DFT results

clean m-ZrO2(-111), surface Zr atom (bonded to 7 O, and to F of the adsorbate; 1.4 Å below the adsorbate-free surface's top heavy atom) beside reacted hexafluorobutadiene (split into C4F4 (on O and Zr) and 2 × F (on Zr)), surface coverage 0.75 nm⁻² by r²SCAN ΔSCF on r²SCAN+rVV10 geometries (remark: its lab check passed, but had no case like this; its calibration, in a metal, may not carry over; other products may be lower; less sure for a transition metal in a compound) => core-level Zr 3d5/2 binding energy (from the vacuum level of the adsorbate-free surface, calibrated to one measured line) 186.59 eV
α-cristobalite SiO2(101) with 4.9 single silanols per nm², Zr atom (in C7H12NZr; bonded to H, N and 5 C, and to O of the surface) of the adsorbed product of the step O-Zr(C5H5)(NMe2)2* → O-ZrH(C5H5)(NMe2)* + MeN=CH2 (earlier: ZrCp(NMe2)3 binds at O-H and loses NMe2 as HNMe2), coverage 0.61 per nm² by HSE06 ΔSCF on r²SCAN+rVV10 geometries (remark: its lab check passed, but had no case like this; its calibration, in a metal, may not carry over; the product may have lower forms; less sure for a transition metal in a compound) => core-level Zr 3d5/2 binding energy (from the vacuum level of the adsorbate-free surface, calibrated to one measured line) 186.50 eV